DFT results

rev-vdW-DF2 run on pristine (110) surface of rutile SnO₂, ordered monolayer of the thiol C10H5F17S (R-SH → RS* + H*, R = 1H,1H,2H,2H-perfluorodecyl, H* on a surface anion), molecular coverage 3.11 nm⁻², 2 per periodic cell (remark: this kind of calculation missed its lab check; sensitive to the slab's thickness; such tilts were far too large) finished: average chain tilt angle with respect to the surface normal = 34 °
rev-vdW-DF2 run on bare hexagonal La₂O₃(0001), ordered monolayer of the amine C6H7N (R-NH2 → RNH2*, R = phenyl), molecular coverage 2.99 nm⁻², 2 per periodic cell (remark: this kind of calculation missed its lab check; such tilts were far too large) finished: average chain tilt angle with respect to the surface normal = 61.5 °
rev-vdW-DF2 run on clean nickel (111) surface, ordered monolayer of the phosphonic acid C6H7O3P (R-PO(OH)2 → RPO3* + H2, R = phenyl), molecular coverage 4.81 nm⁻², 2 per periodic cell (remark: this kind of calculation missed its lab check; such tilts were far too large) finished: average chain tilt angle with respect to the surface normal = 9 °
rev-vdW-DF2 run on bare monoclinic ZrO2(001), ordered monolayer of the phosphonic acid C18H39O3P (R-PO(OH)2 → RPO3H* + H*, R = octadecyl, H* on a surface anion), 2.48 molecules per nm², 2 per cell (remark: this kind of calculation missed its lab check; such tilts were far too large; protons moved, so the layer isn't quite the equation's product; includes a rearrangement of the surface) finished: average chain tilt angle with respect to the surface normal = 65 °
rev-vdW-DF2 run on clean β-Ga₂O₃(010), ordered monolayer of the sulfonic acid C8H18O3S (R-SO3H → RSO3* + H*, R = octyl, H* on a surface anion), molecular coverage 2.91 nm⁻², 2 per periodic cell (remark: this kind of calculation missed its lab check; such tilts were far too large) finished: average chain tilt angle with respect to the surface normal = 58 °
rev-vdW-DF2 run on pristine (110) surface of rutile TiO₂, ordered monolayer of the carboxylic acid C5H10O2 (R-COOH → RCOO* + H*, R = butyl, H* on a surface anion), molecular coverage 5.23 nm⁻², 2 per periodic cell (remark: this kind of calculation missed its lab check; sensitive to the slab's thickness; such tilts were far too large; not every molecule is bonded to the surface; protons moved, so the layer isn't quite the equation's product) finished: average chain tilt angle with respect to the surface normal = 33.5 °
rev-vdW-DF2 run on hydroxylated wurtzite ZnO(0001), with 5.6 bridging OH per nm², ordered monolayer of the silanetriol C18H40O3Si (O-H* + R-Si(OH)3 → O-Si(OH)2R* + H2O, R = octadecyl), molecular coverage 3.7 nm⁻², 2 per periodic cell (remark: this kind of calculation missed its lab check; the polar slab has an unscreened field; such tilts were far too large; the silanes aren't cross-linked; protons moved, so the layer isn't quite the equation's product; includes a rearrangement of the surface) finished: average chain tilt angle with respect to the surface normal = 50.5 °